## YInSn (P3m1), (11-20)-oriented surface, 9.1 Å thick film
r²SCAN results
surface energy: 0.58 J/m2

## Sn4GeTe5 (R-3m), (11-20)-oriented surface, 4.4 Å thick film
DFT-LDA results
remark: doubtful: it includes the strain energy of another functional's geometry
surface energy: 0.35 J/m2

## MgZn5O6 (C2/m), (1 0 0)-oriented surface, 12.8 Å thick film
rigid-ion Morse (force field) results
surface energy: 1.02 J/m2

## Sr2CaO3 (P-3m1), (10-10)-oriented surface, 12.3 Å thick film
r2SCAN+D4 results
surface energy: 1.80 J/m2

## Hf4AlC2Se (P-6m2), (11-20)-oriented surface, 6.6 Å thick film
DFT-LDA results
remark: doubtful: it includes the strain energy of another functional's geometry
surface energy: 2.56 J/m2

## YNiGe2 (Cmcm), (001) surface, 6.2 Å film
GGA-PBEsol results
surface energy: 1.29 J/m2

## CsZnBr3 (C2/m), (0 0 1)-oriented surface, 17.4 Å thick film
GGA-PBEsol results
surface energy: 0.05 J/m2

## Ir4Ni5 (I4/mmm), (1 1 0)-oriented surface, 11.0 Å thick film
GGA-PBEsol results
surface energy: 2.87 J/m2

## YCu3P2 (C2/m), (0 0 1)-oriented surface, 19.0 Å thick film
PET-OMat-S (machine-learned potential) results
surface energy: 0.86 J/m2

## AgS2 (Pa-3), (001) surface, 9.2 Å film
HISS+SOC results
remark: doubtful: it includes the strain energy of another functional's geometry
surface energy: 0.25 J/m2

## ScFeAl2 (P4/mmm), (1 1 0)-oriented surface, 8.3 Å thick film
r2SCAN+rVV10 results
surface energy: 1.68 J/m2

## BaZn (Pm-3m), (110) surface, 11.3 Å film
PET-OMat-S (machine-learned potential) results
surface energy: 0.32 J/m2